We ran r2SCAN on RhSbO4 (space group Cmmm, #65) and found that its formation energy is -1.3 eV/atom. When ZrPdIn2 (space group P4/mmm) is calculated with r2SCAN, the formation energy is -0.5 eV/atom. We ran r²SCAN+rVV10 on Cs2U2TiS6 (space group C2/m) and found that its formation energy is -1.7 eV/atom. When TbPdGa2 (space group Cmcm) is calculated with r2SCAN, the formation energy is -0.9 eV/atom. We ran r2SCAN on WRh6Pt2 (space group C2/m) and found that its formation energy is -0.2 eV/atom. When LiCuMgS2 (space group Pccm, #49) is calculated with r2SCAN, the formation energy is -1.1 eV/atom. We ran r2SCAN on CuNO3 (space group R-3c, #167) and found that its formation energy is -0.3 eV/atom. We ran r2SCAN on CsUIrO6 (space group Imma) and found that its formation energy is -2.2 eV/atom. When K2SeBr2F4 (space group I4/mmm) is calculated with r2SCAN, the formation energy is -1.9 eV/atom. We ran r²SCAN+rVV10 on Rb3RuCl7 (space group P4/mbm, #127) and found that its formation energy is -1.7 eV/atom. When Ra2YPuO6 (space group Fm-3m, #225) is calculated with r²SCAN+U, the formation energy is -3.4 eV/atom. We ran r2SCAN on Ba2Lu(BO3)2Cl (space group P21/m) and found that its formation energy is -3.2 eV/atom. In experiments on Ba2MgPuO6 (Fm-3m), the formation enthalpy is -2995.8 kJ/mol (single crystal, 298.15 K). We ran r²SCAN+U on Ba2MgPuO6 (space group Fm-3m, #225) and found that its formation energy is -3.0 eV/atom. We ran r2SCAN on filled skutterudite TbRu4P12 and found that its formation energy is -0.7 eV/atom. When V2MnFeIr2Al2 (space group P-4m2) is calculated with r2SCAN, the formation energy is -0.6 eV/atom. When Tl(BF4)F (space group P-1, #2) is calculated with r2SCAN, the formation energy is -2.6 eV/atom. When CsSrCrF6 (space group Imma) is calculated with r²SCAN+U, the formation energy is -3.5 eV/atom. We ran r²SCAN+rVV10 on C14H15NO4 (space group C2/c, #15) and found that its formation energy is -0.3 eV/atom. We ran r2SCAN on Ca3Cu2Al7 (space group R-3m) and found that its formation energy is -0.4 eV/atom. When Ba2Ni3CuSi2 (space group P3m1, #156) is calculated with r2SCAN, the formation energy is -0.4 eV/atom. We ran r²SCAN+rVV10 on Cs3Y2ScS6 (space group C2/m, #12) and found that its formation energy is -2.1 eV/atom. We ran r2SCAN on Ag2HgCdF8 (space group F222, #22) and found that its formation energy is -1.7 eV/atom. We ran r2SCAN on Na9CeSi4S12 (space group C2, #5) and found that its formation energy is -1.3 eV/atom. We ran r2SCAN on KCo2In9 (space group P6/mmm, #191) and found that its formation energy is -0.1 eV/atom.